[RPBE//rev-vdW-DF2] SiH₂CH₃ adsorbed on Si-terminated NbSi₂(10-12) precovered with 9.1 Cl per nm², 1.53 nm² cell (remark: the same calculation in rev-vdW-DF2 missed its lab check on clean surfaces; the surface itself rearranges; the layer rearranges into a higher form than its reference, and a lower one may exist; the layer has a lower arrangement that the search missed; the search may have missed a lower arrangement of the layer; may include a further rebuilding of the surface): formation energy referenced to gas-phase CH₄, SiH₄ and H₂ = 1.20 eV, coverage-induced change in adsorption energy from the clean surface (positive if weaker) = 1.28 eV
[r2SCAN+rVV10//rev-vdW-DF2] SiH3SiHSiH2 adsorbed on Co/Si-terminated CoSi2(110) (remark: the same calculation in rev-vdW-DF2 missed its lab check; some starts fell apart, so it may be short-lived): ΔE_form (ref. SiH₄(g) and H₂(g)) = -1.97 eV
[HISS] a P vacancy near the interface of pseudomorphic In0.5Ga0.5As on InP(001), 5.2 Å into the InP from interface 1, at a site bonded to 4 In, Fermi level at the VBM of In0.5Ga0.5As, against black P (remark: one site in one model; not checked against measurements): E_form(q = +3) = 2.72 eV, E_form(q = +2) = 2.82 eV, E_form(q = +1) = 2.61 eV, E_form(q = 0) = 3.51 eV, E_form(q = -1) = 4.26 eV
[HSE06 (relaxed in HSE06)] an O vacancy in amorphous Al-Sn-Zn oxide (Al:Sn:Zn = 1:2:4), mean over sites, Fermi level at the conduction band minimum, against ½O2 (remark: a learned potential made the glass; not checked against measurements): E_form, charge state +2 = 3.92 eV, E_form, charge state 0 = 3.26 eV
[DFT-HSE06] silicon vacancy near the interface of HfO₂/SiO₂ on the (001) surface of Si, 4.4 Å into the Si from interface 1, the upper (001) face of Si against SiO2, at a site bonded to 4 Si, Fermi level at the VBM of Si, against Si (remark: one site in one model; the defect moves or rebonds away from this site; not converged with the cell's size; not checked against measurements): E_form(q = +2) = 3.80 eV
[optB88-vdW//rev-vdW-DF2] Al(CH₃)₂ adsorbed on Al-terminated Al₃Ti(110) precovered with 15.0 F per nm², 1.4 nm² cell (remark: the same calculation in rev-vdW-DF2 missed its lab check on clean surfaces; the surface itself rearranges; the layer has a lower arrangement that the search missed; may include a further rebuilding of the surface): formation energy relative to Al(s), CH₄(g) and H₂(g) = -0.31 eV
[RPBE//rev-vdW-DF2] AlF₂ adsorbed on Al-terminated Al₃Ta(110) precovered with 8.6 C per nm², 1.4 nm² cell (remark: the same calculation in rev-vdW-DF2 missed its lab check on clean surfaces; the surface itself rearranges; the layer rearranges into a lower form than its reference; the layer has a lower arrangement that the search missed; may include a further rebuilding of the surface): formation energy relative to Al(s), HF(g) and H₂(g) = -3.84 eV
[HSE06 (relaxed in HSE06)] oxygen vacancy in amorphous In–Ge–O (In:Ge = 5:1), mean over sites, Fermi level at the conduction band minimum, against ½O2 (remark: a learned potential made the glass; not checked against measurements): E_form, charge state +2 = 2.34 eV
[optB88-vdW//rev-vdW-DF2] CHOH adsorbed on Ru(0001) precovered with 3.1 Me-amd per nm², 1.59 nm² cell, Me-amd: N,N'-dimethylacetamidinate (remark: the same calculation in rev-vdW-DF2 missed its lab check on clean surfaces; an adsorbed state may be short-lived): formation energy referenced to gas-phase CH₄, H₂O and H₂ = 1.47 eV
[DFT-r2SCAN] single oxygen vacancy near the interface between (100)-oriented orthorhombic HfO₂ and the amorphous Al₂O₃ beneath it, 3.9 Å into the amorphous Al2O3 from interface 2, at a site bonded to 3 Al, Fermi level at the VBM of orthorhombic HfO2, against O2 molecules (remark: one site in one model; a nearby site is lower; a lower state of another sort isn't counted; includes a wider rearrangement of the stack; not converged with the cell's size; a lower structure may be missing; not checked against measurements): E_form(q = +2) = 0.07 eV
[r2SCAN+rVV10//rev-vdW-DF2] OH adsorbed on Ir(211) precovered with 1.6 hfac per nm², 1.82 nm² cell, hfac: hexafluoroacetylacetonate (remark: the same calculation in rev-vdW-DF2 missed its lab check on clean surfaces): ΔE_form (ref. H₂O(g) and H₂(g)) = -0.77 eV
[r2SCAN+rVV10//rev-vdW-DF2] Mo(CH2CHCH2)3 adsorbed on Mo(110) precovered with 9.1 O per nm², 1.75 nm² cell (remark: the same calculation in rev-vdW-DF2 missed its lab check on clean surfaces): formation energy relative to Mo(s), CH₄(g) and H₂(g) = 7.81 eV, coverage-induced change in adsorption energy from the clean surface (positive if weaker) = 1.75 eV
[r2SCAN+rVV10//rev-vdW-DF2] adsorbed cyclo-C(CHCH)CH(O)CHCHCH on the (100) surface of rhodium (remark: the same calculation in rev-vdW-DF2 missed its lab check): formation energy referenced to gas-phase CH₄, H₂O and H₂ = 6.86 eV
[HISS] interstitial O near the a-Al₂O₃/a-In₃GaZn₂O₈ interface, 5.0 Å into the amorphous Al2O3 from interface 2, bonded to 2 Al + 1 O at charge 0, bonded to 3 Al at charge -2, Fermi level at the VBM of amorphous In3GaZn2O8, against O2 molecules (remark: one site in one model; its depth differs with its charge; not checked against measurements): E_form(q = -1) = 3.80 eV, E_form(q = -2) = 5.06 eV
[DFT-r2SCAN] interstitial O near the a-HfO₂/a-SiO₂ interface, 5.3 Å into the amorphous HfO2 from interface 1, bonded to 2 O at charge +2, bonded to 3 Hf at charge -2, Fermi level at the VBM of amorphous HfO2, against O2 molecules (remark: one site in one model; not checked against measurements): E_form(q = +2) = 0.17 eV, E_form(q = +1) = 0.69 eV, E_form(q = -1) = 2.26 eV
[r2SCAN+rVV10//rev-vdW-DF2] SiH₃SiHSiH₃ on the Si-terminated PtSi(011) surface (axes b < a < c) with a precoverage of 5.1 F per nm², 1.58 nm² cell (remark: the same calculation in rev-vdW-DF2 missed its lab check on clean surfaces): ΔE_form (ref. SiH₄(g) and H₂(g)) = -0.50 eV, coverage-induced change in adsorption energy from the clean surface (positive if weaker) = 0.78 eV
[HISS] a Ga vacancy near the interface of SiO2 on the polar faces of Al0.25Ga0.75N, 5.8 Å into the Al0.25Ga0.75N from interface 1, the metal face, (0001), of Al0.25Ga0.75N against SiO2, at a site bonded to 4 N, Fermi level at the VBM of Al0.25Ga0.75N, against α-Ga (remark: one site in one model; not converged with the cell's size; an unsure charge correction; a hybrid's energy for a metal is a doubtful reference; not checked against measurements): E_form(q = -2) = 11.26 eV, E_form(q = -3) = 13.89 eV
[RPBE//rev-vdW-DF2] Zr(CH3C(CH2)CH3)F3 adsorbed on Al-terminated D023-ZrAl3(110) (remark: the same calculation in rev-vdW-DF2 missed its lab check): E_form using solid Zr and CH₄, HF and H₂ gases as references = -2.21 eV
[DFT-r2SCAN] interstitial H near the interface of nitrided SiO2 on Si0.75Ge0.25(110) strained to Si, 0.5 Å into the amorphous SiO2 from interface 1, bonded to 1 N at charge +1, bonded to 1 Si at charge -1, Fermi level at the VBM of Si0.75Ge0.25, against H2 molecules (remark: one site in one model; not checked against measurements): E_form(q = +1) = 0.16 eV, E_form(q = -1) = 1.62 eV
[HISS] fluorine interstitial (F_i) in a-In-Ga-Zn-O with In:Ga:Zn = 2:2:1, at a site where it rests at charge -1 as a fluoride ion, with F bonded to In at 2.19 Å, In at 2.23 Å, In at 2.46 Å, Fermi level at the conduction band minimum, against ½F2 (remark: a learned potential made the glass; not checked against measurements; one site in one model): E_form, charge state -1 = -3.95 eV
[optB88-vdW//rev-vdW-DF2] atomic H adsorbed on Si-terminated C54-TiSi2(111) precovered with 13.9 H per nm², 1.36 nm² cell (remark: the same calculation in rev-vdW-DF2 missed its lab check on clean surfaces; the surface itself rearranges; may include a further rebuilding of the surface): formation energy relative to H₂(g) = -0.15 eV, coverage-induced change in adsorption energy from the clean surface (positive if weaker) = 0.10 eV
[rev-vdW-DF2] OH adsorbed on Si-terminated Mo₃Si(110) with 14.8 × 10¹⁴ atoms/cm² of predeposited Si, 1.35 nm² cell (remark: this method missed its lab check on clean surfaces; the layer has a lower arrangement that the search missed): ΔE_form (ref. H₂O(g) and H₂(g)) = -0.94 eV, coverage-induced change in adsorption energy from the clean surface (positive if weaker) = -0.15 eV
[DFT-HSE06] N vacancy near the heterointerface of Al₀.₅Ga₀.₅N grown pseudomorphically on GaN(0001), 6.1 Å into the Al0.5Ga0.5N from interface 1, the Ga face, (0001), of GaN against Al0.5Ga0.5N, at a site bonded to 2 Al + 2 Ga, Fermi level at the VBM of GaN, against N2 molecules (remark: one site in one model; not checked against measurements): E_form(q = +3) = 0.65 eV, E_form(q = +2) = 1.24 eV, E_form(q = +1) = 1.75 eV, E_form(q = 0) = 5.05 eV, E_form(q = -1) = 8.61 eV
[HISS] interstitial oxygen near the interface between amorphous Al₂O₃ and monolayer MoS₂, 0.2 Å into the monolayer MoS2 from interface 1, bonded to 1 S at charge 0, bonded to 1 Al + 1 S at charge -2, Fermi level at the VBM of monolayer MoS2, against O2 molecules (remark: one site in one model; includes a wider rearrangement of the stack; not converged with the cell's size; not checked against measurements): E_form(q = 0) = -0.40 eV
[HISS] interstitial H defect in the near-interface region of a SiO₂/4H-SiC(11-20) stack, 4.3 Å into the amorphous SiO2 from interface 1, bonded to 1 O at charge +1, bonded to 1 Si at charge -1, Fermi level at the VBM of 4H-SiC, against H2 molecules (remark: one site in one model; not converged with the cell's size; not checked against measurements): E_form(q = +1) = -1.31 eV
[DFT-HSE06] near-interfacial V_O in an amorphous La₂O₃/HfO₂ bilayer, both layers amorphous, 1.5 Å into the amorphous La2O3 from interface 2, at a site bonded to 1 Hf + 2 La, Fermi level at the VBM of amorphous La2O3, against O2 molecules (remark: one site in one model; a lower structure may be missing; not checked against measurements): E_form(q = +2) = -1.12 eV
[optB88-vdW//rev-vdW-DF2] Hf(CH₃)* on Si-terminated HfSi(210) (cell axes b < c < a) (remark: the same calculation in rev-vdW-DF2 missed its lab check): formation energy relative to Hf(s), CH₄(g) and H₂(g) = 0.92 eV
[r2SCAN+rVV10//rev-vdW-DF2] SiHI₂ on the Si-terminated tetragonal MoSi₂(112) surface at an initial I coverage of 5.6 atoms/nm², 1.24 nm² cell (remark: the same calculation in rev-vdW-DF2 missed its lab check on clean surfaces; the surface itself rearranges; the layer rearranges into a higher form than its reference, and a lower one may exist; the search may have missed a lower arrangement of the layer): formation energy referenced to gas-phase HI, SiH₄ and H₂ = -1.56 eV
[DFT-HSE06] Zr_Si near the interface of amorphous SiO₂ capped with orthorhombic Hf₀.₅Zr₀.₅O₂(100), 2.0 Å into the amorphous SiO2 from interface 1, at a site bonded to 4 O, Fermi level at the VBM of orthorhombic Hf0.5Zr0.5O2, against hcp Zr and Si (remark: one site in one model; a hybrid's energy for a metal is a doubtful reference; not checked against measurements): E_form(q = 0) = -1.11 eV
[DFT-r2SCAN] oxygen vacancy in amorphous In–Sc–O (In:Sc = 5:1), mean over sites, Fermi level at the conduction band minimum, against ½O2 (remark: a learned potential made the glass; not checked against measurements; at some sites another trap is over 1 eV lower): E_form, charge state 0 = 3.83 eV
[DD-PBE0] substitutional chlorine impurity (Cl_O) in an amorphous oxide of In and Zn in the atomic ratio 1:2, at an O site originally bonded to Zn at 1.96 Å, Zn at 2.03 Å, In at 2.06 Å, In at 2.46 Å, Fermi level at the conduction band minimum, against ½Cl2 and ½O2 (remark: a learned potential made the glass; not checked against measurements; one site in one model; includes a lasting rearrangement of the glass): E_form, charge state +1 = 1.18 eV
[HISS] Fe substituting for Ga near the a-Al₂O₃/a-InGa₃Zn₂O₈ interface, 0.4 Å into the amorphous InGa3Zn2O8 from interface 1, at a site bonded to 4 O, Fermi level at the VBM of amorphous InGa3Zn2O8, against bcc Fe and α-Ga (remark: one site in one model; a hybrid's energy for a metal is a doubtful reference; not checked against measurements): E_form(q = 0) = 0.47 eV, E_form(q = -1) = 3.97 eV